{"compound": "CdZn2F6", "space_group": "C2/m", "method": "r²SCAN", "distance to the next valence band [eV]": 0.05}
{"compound": "C₈H₉NOS", "space_group": "P1̄", "method": "r2SCAN+rVV10", "distance to the next valence band [eV]": 0.18}
{"compound": "NaLiMgF₄", "space_group": "Imma", "method": "r²SCAN", "distance to the next valence band [eV]": 0.00}
{"compound": "KAl(NH₂)₄", "space_group": "C222₁", "method": "r²SCAN", "distance to the next valence band [eV]": 0.07}
{"compound": "Cs₄HSeCl", "space_group": "I4mm", "method": "r2SCAN+rVV10", "distance to the next valence band [eV]": 0.20}
{"compound": "CsK₃Au₂H₆", "space_group": "P3̄m1", "method": "r²SCAN", "distance to the next valence band [eV]": 0.00}
{"compound": "Cs3In2F9", "space_group": "P-3m1", "method": "r²SCAN", "distance to the next valence band [eV]": 0.00}
{"compound": "Ca₂B₅O₉Cl·H₂O", "space_group": "Cc", "method": "r²SCAN", "distance to the next valence band [eV]": 0.00}
{"compound": "Pb₃Zr₂TiO₉", "space_group": "Cm", "method": "r²SCAN", "distance to the next valence band [eV]": 0.21}
{"compound": "C₂O₅F₂", "space_group": "P4₁2₁2", "method": "r2SCAN+rVV10", "distance to the next valence band [eV]": 0.00}
{"compound": "Zr₃O₃N₂", "space_group": "Cm", "method": "r²SCAN", "distance to the next valence band [eV]": 0.07}
{"compound": "thortveitite-type cadmium pyrovanadate", "method": "r²SCAN", "distance to the next valence band [eV]": 0.19}
{"compound": "AgVTeO₅", "space_group": "P2₁/c", "method": "r²SCAN", "distance to the next valence band [eV]": 0.00}
{"compound": "K₃Mg₂PaSe₆", "space_group": "C2/m", "method": "r2SCAN+rVV10", "distance to the next valence band [eV]": 0.17}
{"compound": "C₆H₁₂N₂O₆P₂Zn₂", "space_group": "P2₁/c", "method": "r2SCAN+rVV10", "distance to the next valence band [eV]": 0.00}
{"compound": "Y₂As₄O₉", "space_group": "P1̄", "method": "r²SCAN", "distance to the next valence band [eV]": 0.10}
{"compound": "CsKGeSe2S", "space_group": "C2/m", "method": "r2SCAN+rVV10", "distance to the next valence band [eV]": 0.11}
{"compound": "CsCdScO₃", "space_group": "Cmcm", "method": "r²SCAN", "distance to the next valence band [eV]": 0.00}
{"compound": "Nd₂GeO₅", "space_group": "P2₁/c", "method": "r²SCAN", "distance to the next valence band [eV]": 0.00}
{"compound": "SnSb4Te7", "space_group": "P-3m1", "method": "r2SCAN+rVV10", "distance to the next valence band [eV]": 0.27}
{"compound": "Cd₂(C₄O₄)(OH)₂", "space_group": "Pbca", "method": "r2SCAN+rVV10", "distance to the next valence band [eV]": 0.00}
{"compound": "RbSmS₂", "space_group": "R3̄m", "method": "r2SCAN+rVV10", "distance to the next valence band [eV]": 0.00}
{"compound": "C13H17BrO3", "space_group": "P21", "method": "r2SCAN+rVV10", "distance to the next valence band [eV]": 0.15}
{"compound": "K3DyV2O8", "space_group": "P-3m1", "method": "r²SCAN", "distance to the next valence band [eV]": 0.00}